Al1 Mg4 Rh2 Si1 [No. 187]
functional: r2SCAN
average partial charge on magnesium by Bader partitioning: 1.51 e
average partial charge on rhodium by Bader partitioning: -3.51 e
average partial charge on aluminum by Bader partitioning: 1.32 e
average partial charge on silicon by Bader partitioning: -0.36 e

Br6 Hg1 K1 Sb1 [No. 149]
functional: r2SCAN+rVV10
average partial charge on potassium by Bader partitioning: 0.85 e
average partial charge on mercury by Bader partitioning: 0.80 e
average partial charge on antimony by Bader partitioning: 1.45 e
average partial charge on bromine by Bader partitioning: -0.52 e

Ga2 Si3 Y3 [No. 63]
functional: r2SCAN
average partial charge on yttrium by Bader partitioning: 1.58 e
average partial charge on gallium by Bader partitioning: -0.78 e
average partial charge on silicon by Bader partitioning: -1.06 e

Rb2Si3B2O10 [Fdd2]
functional: r2SCAN
average partial charge on rubidium by Bader partitioning: 0.90 e
average partial charge on silicon by Bader partitioning: 3.33 e
average partial charge on boron by Bader partitioning: 2.45 e
average partial charge on oxygen by Bader partitioning: -1.67 e

Ag3 Cs1 Sm2 Te5 [No. 63]
functional: r2SCAN+rVV10
average partial charge on cesium by Bader partitioning: 0.77 e
average partial charge on silver by Bader partitioning: 0.11 e
average partial charge on samarium by Bader partitioning: 1.75 e
average partial charge on tellurium by Bader partitioning: -0.92 e

SrPd7Sn2P2 [C2/m]
functional: r2SCAN
average partial charge on strontium by Bader partitioning: 1.46 e
average partial charge on palladium by Bader partitioning: -0.33 e
average partial charge on tin by Bader partitioning: 0.66 e
average partial charge on phosphorus by Bader partitioning: -0.25 e

Au2 Mg1 Si1 Sr1 [No. 119]
functional: r2SCAN
average partial charge on strontium by Bader partitioning: 1.43 e
average partial charge on magnesium by Bader partitioning: 1.55 e
average partial charge on gold by Bader partitioning: -1.51 e
average partial charge on silicon by Bader partitioning: 0.03 e

BaCa2Ag2 [P21/m]
functional: r2SCAN
average partial charge on barium by Bader partitioning: 1.06 e
average partial charge on calcium by Bader partitioning: 1.25 e
average partial charge on silver by Bader partitioning: -1.78 e

Ta2NbCo9 [R-3m]
functional: r2SCAN
average partial charge on tantalum by Bader partitioning: 1.28 e
average partial charge on niobium by Bader partitioning: 1.21 e
average partial charge on cobalt by Bader partitioning: -0.42 e

Ni1 Pd2 Sc3 Sn3 [No. 189]
functional: r2SCAN
average partial charge on scandium by Bader partitioning: 1.58 e
average partial charge on nickel by Bader partitioning: -0.84 e
average partial charge on palladium by Bader partitioning: -1.47 e
average partial charge on tin by Bader partitioning: -0.32 e

Cs2KNp3O12 [R-3m]
functional: r2SCAN
average partial charge on cesium by Bader partitioning: 0.92 e
average partial charge on potassium by Bader partitioning: 0.89 e
average partial charge on neptunium by Bader partitioning: 2.96 e
average partial charge on oxygen by Bader partitioning: -0.97 e

C<sub>22</sub>H<sub>10</sub>O<sub>4</sub> [No. 2]
functional: r2SCAN+rVV10
average partial charge on carbon by Bader partitioning: 0.16 e
average partial charge on hydrogen by Bader partitioning: 0.10 e
average partial charge on oxygen by Bader partitioning: -1.17 e

AuIrF6 [P-1]
functional: r2SCAN
average partial charge on gold by Bader partitioning: 1.19 e
average partial charge on iridium by Bader partitioning: 2.25 e
average partial charge on fluorine by Bader partitioning: -0.57 e

Pd2Au5Zn5 [C2/m]
functional: r2SCAN
average partial charge on palladium by Bader partitioning: -0.23 e
average partial charge on gold by Bader partitioning: -0.48 e
average partial charge on zinc by Bader partitioning: 0.57 e

La12 Ni6 O25 [No. 21]
functional: r2SCAN+U
average partial charge on lanthanum by Bader partitioning: 2.10 e
average partial charge on nickel by Bader partitioning: 1.33 e
average partial charge on oxygen by Bader partitioning: -1.33 e

Co6 Nb5 Ta2 [No. 166]
functional: r2SCAN
average partial charge on tantalum by Bader partitioning: 0.68 e
average partial charge on niobium by Bader partitioning: 0.64 e
average partial charge on cobalt by Bader partitioning: -0.76 e

Al1 W3 [No. 63]
functional: r2SCAN
average partial charge on tungsten by Bader partitioning: -0.50 e
average partial charge on aluminum by Bader partitioning: 1.51 e

Ga3 Ir2 Y2 [No. 12]
functional: r2SCAN
average partial charge on yttrium by Bader partitioning: 1.70 e
average partial charge on iridium by Bader partitioning: -1.75 e
average partial charge on gallium by Bader partitioning: 0.04 e

C10H18 [P21/c]
functional: r2SCAN+rVV10
average partial charge on carbon by Bader partitioning: -0.02 e
average partial charge on hydrogen by Bader partitioning: 0.01 e

As1 Bi1 Sb2 Y4 [No. 10]
functional: r2SCAN+rVV10
average partial charge on yttrium by Bader partitioning: 1.75 e
average partial charge on bismuth by Bader partitioning: -1.66 e
average partial charge on antimony by Bader partitioning: -1.74 e
average partial charge on arsenic by Bader partitioning: -1.86 e

Ru4Al3Si [R-3m]
functional: r2SCAN
average partial charge on ruthenium by Bader partitioning: -1.74 e
average partial charge on aluminum by Bader partitioning: 2.12 e
average partial charge on silicon by Bader partitioning: 0.60 e

CsInUTe3 [P21/m]
functional: r2SCAN+rVV10
average partial charge on cesium by Bader partitioning: 0.77 e
average partial charge on indium by Bader partitioning: 0.43 e
average partial charge on uranium by Bader partitioning: 1.73 e
average partial charge on tellurium by Bader partitioning: -0.98 e

Bi1 F8 Ra2 [No. 44]
functional: r2SCAN
average partial charge on radium by Bader partitioning: 1.78 e
average partial charge on bismuth by Bader partitioning: 2.54 e
average partial charge on fluorine by Bader partitioning: -0.76 e

Ag1 In1 O8 Se2 [No. 148]
functional: r2SCAN
average partial charge on silver by Bader partitioning: 0.78 e
average partial charge on indium by Bader partitioning: 2.11 e
average partial charge on selenium by Bader partitioning: 2.97 e
average partial charge on oxygen by Bader partitioning: -1.10 e

O7 P2 Sb1 [No. 33]
functional: r2SCAN
average partial charge on antimony by Bader partitioning: 2.75 e
average partial charge on phosphorus by Bader partitioning: 3.89 e
average partial charge on oxygen by Bader partitioning: -1.51 e

Sc5ZrRh6 [Cmmm]
functional: r2SCAN
average partial charge on scandium by Bader partitioning: 1.58 e
average partial charge on zirconium by Bader partitioning: 1.63 e
average partial charge on rhodium by Bader partitioning: -1.59 e

Cl4 In2 Zn1 [No. 11]
functional: r2SCAN+rVV10
average partial charge on zinc by Bader partitioning: 1.15 e
average partial charge on indium by Bader partitioning: 0.81 e
average partial charge on chlorine by Bader partitioning: -0.69 e

Al1 As1 C2 V4 [No. 187]
functional: r2SCAN
average partial charge on vanadium by Bader partitioning: 1.19 e
average partial charge on aluminum by Bader partitioning: -0.27 e
average partial charge on carbon by Bader partitioning: -1.78 e
average partial charge on arsenic by Bader partitioning: -0.92 e

Hf2 Pt1 Zn1 [No. 123]
functional: r2SCAN
average partial charge on hafnium by Bader partitioning: 1.45 e
average partial charge on platinum by Bader partitioning: -1.94 e
average partial charge on zinc by Bader partitioning: -0.97 e

NaSr2AcTe4 [P2/m]
functional: r2SCAN+rVV10
average partial charge on sodium by Bader partitioning: 0.86 e
average partial charge on strontium by Bader partitioning: 1.48 e
average partial charge on actinium by Bader partitioning: 1.92 e
average partial charge on tellurium by Bader partitioning: -1.44 e

Sc2NiGa5 [I4/mmm]
functional: r2SCAN
average partial charge on scandium by Bader partitioning: 1.43 e
average partial charge on nickel by Bader partitioning: -0.60 e
average partial charge on gallium by Bader partitioning: -0.45 e

CdFeI4 [I-4]
functional: r2SCAN+U+rVV10
average partial charge on cadmium by Bader partitioning: 0.82 e
average partial charge on iron by Bader partitioning: 1.03 e
average partial charge on iodine by Bader partitioning: -0.46 e